{"compound": "ZrTiPt2Si2 (11-20)", "space_group": "R3m", "system": "8.4 Å film", "method": "PET-MAD-S 1.6 (machine-learned potential)", "surface energy [J/m²]": 2.1}